Calculated properties

r2SCAN+rVV10 gives C$_{3}$H$_{6}$IN$_{3}$S$_{2}$ (#15) a formation energy of -0.1 eV per atom.
r2SCAN+rVV10 gives CaLaAuTe$_{3}$ (#63) a formation energy of -1.4 eV per atom.
DFT (r2SCAN) gives LaIr$_{2}$GaGe (#129) a formation energy of -0.9 eV per atom.
DFT (r2SCAN) predicts that Y$_{5}$Mg$_{4}$Pt$_{2}$ (#55) has a formation energy of -0.6 eV per atom.
r2SCAN+rVV10 predicts that Rb$_{3}$Ba$_{2}$PaTe$_{6}$ (#12) has a formation energy of -1.5 eV per atom.
DFT (r2SCAN) predicts that Ca$_{3}$Mg$_{9}$Rh$_{2}$ (#71) has a formation energy of -0.2 eV per atom.
DFT (r2SCAN) predicts that Y$_{4}$Rh$_{7}$Ga$_{6}$ (#229) has a formation energy of -0.9 eV per atom.
DFT (r2SCAN) predicts that ReAl$_{12}$ (#204) has a formation energy of -0.1 eV per atom.
r2SCAN+rVV10 predicts that BaErAgSe$_{3}$ (#63) has a formation energy of -1.8 eV per atom.
r2SCAN+U predicts that Sr2Mn2O5 (Ima2) has a formation energy of -2.6 eV per atom.
DFT (r2SCAN) gives Cu$_{6}$Zn$_{8}$Si (#148) a formation energy of 0.0 eV per atom.
DFT (r2SCAN) gives Nb$_{2}$Fe$_{3}$Sn (#194) a formation energy of 0.0 eV per atom.
DFT (r2SCAN) gives Bi$_{2}$MgSnO$_{6}$ (#146) a formation energy of -1.8 eV per atom.
DFT (r2SCAN) predicts that Mg$_{2}$Cu$_{2}$Ga$_{3}$ (#12) has a formation energy of -0.2 eV per atom.
DFT (r2SCAN) predicts that AgPdSn$_{2}$F$_{11}$ (#12) has a formation energy of -2.2 eV per atom.
DFT (r2SCAN) predicts that CaMn$_{3}$P$_{2}$ (#12) has a formation energy of -0.7 eV per atom.
DFT (r2SCAN) gives Na$_{3}$Pu$_{2}$ZrS$_{6}$ (#12) a formation energy of -1.9 eV per atom.
DFT (r2SCAN) gives Tb$_{6}$Ni$_{2}$Ga (#71) a formation energy of -0.4 eV per atom.
DFT (r2SCAN) predicts that LaYGe (#8) has a formation energy of -0.7 eV per atom.
DFT (r2SCAN) predicts that NaPuF$_{5}$ (#2) has a formation energy of -3.6 eV per atom.
r2SCAN+rVV10 predicts that C9H8N2S5 (P-1) has a formation energy of 0.1 eV per atom.
DFT (r2SCAN) predicts that La$_{2}$MgCu$_{4}$Al$_{3}$ (#115) has a formation energy of -0.3 eV per atom.
DFT (r2SCAN) predicts that Ta$_{2}$Be (#140) has a formation energy of -0.2 eV per atom.
DFT (r2SCAN) predicts that MnPd$_{3}$Ag (#11) has a formation energy of -0.3 eV per atom.
DFT (r2SCAN) predicts that Y2Co3Ru (P63/mmc) has a formation energy of -0.1 eV per atom.
r2SCAN+rVV10 gives C7H8CuN4S2 (P-1) a formation energy of 0.0 eV per atom.
DFT (r2SCAN) gives Sc$_{2}$Zr$_{4}$Ga$_{3}$C$_{3}$ (#15) a formation energy of -0.8 eV per atom.
DFT (r2SCAN) predicts that La2Fe2Sn2C (C2/m) has a formation energy of -0.4 eV per atom.
DFT (r2SCAN) gives CrIr (#65) a formation energy of -0.3 eV per atom.
r2SCAN+rVV10 predicts that Sn$_{7}$TeBr$_{12}$ (#148) has a formation energy of -0.7 eV per atom.
r2SCAN+rVV10 gives C$_{12}$H$_{11}$N$_{3}$O (#4) a formation energy of 0.0 eV per atom.
r2SCAN+rVV10 predicts that Tb$_{3}$AcS$_{6}$ (#11) has a formation energy of -2.5 eV per atom.